crystal	space group	system	theory	remark	result	expt.
Ni2BiAsP2	P21	-	PET-OMat-S (machine-learned potential)	-	ΔHf -0.2 eV per atom	-
FeCoNi	Imm2	(010) surface, 5.3 Å film	EAM (force field)	-	γ_surf 1.8 J/m2	-
Bi₂GeTe₄	R3̄m	aluminum incorporated on the germanium sublattice (Al_Ge), substituted fraction x = 1/4	MACE-MPA-0 (machine-learned potential)	doubtful: it includes the strain energy of another functional's geometry	substitution energy -0.3 eV	-
(010)-oriented ordered Ge₀.₅Si₀.₅O₂ surface	P2₁/c	8.7 Å thin film	PBEsol	-	electron affinity χ 5.6 eV	-
ordered ZnS₀.₄Te₀.₆	R3m	-	PET-OMat-S+D3(BJ) (machine-learned potential)	-	elastic stiffness constant C44 20.24 GPa	-
CdHg₃S₃Se₃Zn₂	P31m	neutral vacancy on the sulfur sublattice (V_S) (next to 1 Cd and 3 Hg), 36-atom supercell, referenced to the pure elements	PBEsol	-	energy of formation 1.7 eV	-
(010)-oriented Ag₂GeS₃ surface	Cmc2₁	6.9 Å thin film	PET-MAD-S 1.6 (machine-learned potential)	-	γ_surf 0.2 J/m2	-
(112̄0)-oriented ordered Si₀.₅Ge₀.₅ surface	R3̄m	3.9 Å layer with hydrogen surface passivation	LDA	-	computed Eg 2.0 eV	Si0.5Ge0.5 (alloy, amorphous): optical gap = 1.45 eV (film, hydrogenated a-Si,Ge:H, about 50 at.% Ge, glow discharge, Tauc plot)
ordered W₀.₅Mo₀.₅O₂	Cm	ultrathin sheet, N = 5 layers	HSEsol	-	ionisation energy 7.0 eV	-
(112̄0)-oriented ordered MgS₀.₅Se₀.₅ surface	P3m1	12.5 Å thin film	PW91	-	electron affinity χ 3.4 eV	-
Mg2ZnO3	Immm	(001) surface, 18.2 Å film	LDA	-	ionisation energy 4.6 eV	-
ordered Cd₀.₅Zn₀.₅Se₀.₅Te₀.₅	P3m1	neutral vacancy on the zinc sublattice (V_Zn), 36 atoms per supercell	PBEsol	-	average outward breathing displacement of the defect's nearest neighbours -0.179 Å; largest displacement magnitude among host-lattice atoms 0.262 Å	-